We ran scalar-relativistic r²SCAN on an isolated pair of neutral Br and Pb atoms (lowest electronic state found, spin-unrestricted) and found that its expectation value of S² at a separation of 1.4 Å is 0.76, its expectation value of S² at a separation of 1.5 Å is 0.76, its expectation value of S² at a separation of 1.6 Å is 0.76, its expectation value of S² at a separation of 1.8 Å is 0.76, its expectation value of S² at a separation of 2 Å is 0.75 and its expectation value of S² at a separation of 2.2 Å is 0.75.
When a pair of neutral N and Tc atoms in vacuum (lowest electronic state found, spin-unrestricted) is calculated with scalar-relativistic r²SCAN, the expectation value of S² at a separation of 1 Å is 2.00, the expectation value of S² at a separation of 1.1 Å is 2.00, the expectation value of S² at a separation of 1.2 Å is 2.00, the expectation value of S² at a separation of 1.3 Å is 2.01 and the expectation value of S² at a separation of 1.4 Å is 2.01.
We ran scalar-relativistic r²SCAN on a pair of neutral Rh and Pd atoms in vacuum (lowest electronic state found, spin-unrestricted) and found that its expectation value of S² at a separation of 1.4 Å is 3.77, its expectation value of S² at a separation of 1.5 Å is 3.77, its expectation value of S² at a separation of 1.6 Å is 3.76, its expectation value of S² at a separation of 1.8 Å is 3.77, its expectation value of S² at a separation of 2 Å is 3.78 and its expectation value of S² at a separation of 2.2 Å is 3.79.
When a pair of neutral Ge and Pb atoms in vacuum (lowest electronic state found, spin-unrestricted) is calculated with scalar-relativistic r²SCAN, the expectation value of S² at a separation of 2.4 Å is 2.01.
We ran scalar-relativistic r²SCAN on a pair of neutral Ti and Lu atoms in vacuum (lowest electronic state found, spin-unrestricted) and found that its expectation value of S² at a separation of 0.7 Å is 0.76, its expectation value of S² at a separation of 0.8 Å is 3.75, its expectation value of S² at a separation of 0.9 Å is 0.76, its expectation value of S² at a separation of 1 Å is 0.76, its expectation value of S² at a separation of 1.1 Å is 3.76 and its expectation value of S² at a separation of 1.2 Å is 3.76.
When a pair of neutral Al and Nb atoms in vacuum (lowest electronic state found, spin-unrestricted) is calculated with scalar-relativistic r²SCAN, the expectation value of S² at a separation of 0.2 Å is 0.12, the expectation value of S² at a separation of 0.25 Å is 0.00, the expectation value of S² at a separation of 0.3 Å is 0.00, the expectation value of S² at a separation of 0.35 Å is 0.00, the expectation value of S² at a separation of 0.4 Å is 0.00 and the expectation value of S² at a separation of 0.45 Å is 0.00.
When a pair of neutral As and Kr atoms in vacuum (lowest electronic state found, spin-unrestricted) is calculated with scalar-relativistic r²SCAN, the expectation value of S² at a separation of 0.3 Å is 0.75, the expectation value of S² at a separation of 0.35 Å is 0.75, the expectation value of S² at a separation of 0.4 Å is 0.75, the expectation value of S² at a separation of 0.45 Å is 0.75, the expectation value of S² at a separation of 0.5 Å is 3.76 and the expectation value of S² at a separation of 0.6 Å is 3.76.
We ran scalar-relativistic r²SCAN on a pair of neutral Cl and Rb atoms in vacuum (lowest electronic state found, spin-unrestricted) and found that its expectation value of S² at a separation of 0.2 Å is 0.00, its expectation value of S² at a separation of 0.25 Å is 0.00, its expectation value of S² at a separation of 0.3 Å is 0.00, its expectation value of S² at a separation of 0.35 Å is 0.00, its expectation value of S² at a separation of 0.4 Å is 0.00 and its expectation value of S² at a separation of 0.45 Å is 0.00.
When a pair of neutral H and Ni atoms in vacuum (lowest electronic state found, spin-unrestricted) is calculated with scalar-relativistic r²SCAN, the expectation value of S² at a separation of 1.2 Å is 0.77.
We ran scalar-relativistic r²SCAN on an isolated pair of neutral Hg and Pb atoms (lowest electronic state found, spin-unrestricted) and found that its expectation value of S² at a separation of 2.8 Å is 2.01.
When an isolated pair of neutral O and Pb atoms (lowest electronic state found, spin-unrestricted) is calculated with scalar-relativistic r²SCAN, the expectation value of S² at a separation of 1.1 Å is 2.00, the expectation value of S² at a separation of 1.2 Å is 0.00, the expectation value of S² at a separation of 1.3 Å is 0.00, the expectation value of S² at a separation of 1.4 Å is 0.00, the expectation value of S² at a separation of 1.5 Å is 0.00 and the expectation value of S² at a separation of 1.6 Å is 0.00.
We ran scalar-relativistic r²SCAN on a pair of neutral He and Au atoms in vacuum (lowest electronic state found, spin-unrestricted) and found that its expectation value of S² at a separation of 0.1 Å is 0.75, its expectation value of S² at a separation of 0.125 Å is 0.75, its expectation value of S² at a separation of 0.15 Å is 0.75, its expectation value of S² at a separation of 0.2 Å is 0.75, its expectation value of S² at a separation of 0.25 Å is 0.75 and its expectation value of S² at a separation of 0.3 Å is 0.75.